First-principles data

According to r²SCAN+D3(BJ), the SrAs$_{2}$O$_{6}$ (10$\bar{1}$1) surface [P6$_{3}$/mcm] (5.9 Å film) has a conduction band minimum below the vacuum level of 3.56 eV. According to HSE06, the Cs$_{2}$TiBr$_{5}$I (100) surface [I4mm] (7.7 Å film) has a conduction band minimum below the vacuum level of 4.20 eV.